| compound | space group | system | functional | result |
|---|---|---|---|---|
| InGa6AlP8 | P1 | - | HSE06 | computed maximum bandgap in the neighbourhood of the Fermi energy 1.316 eV; computed ε(lowest unoccupied) − ε(highest occupied) 1.316 eV |
| BaBOF3 | P2_1/c | substitutional Ni impurity at the B site (Ni_{B}), substitution level 1/8 | HSE06 | computed maximum bandgap in the neighbourhood of the Fermi energy 3.722 eV; computed ε(lowest unoccupied) − ε(highest occupied) 3.592 eV; cell spin magnetic moment 3 Bohr magnetons; maximum local spin moment 2.080 Bohr magnetons |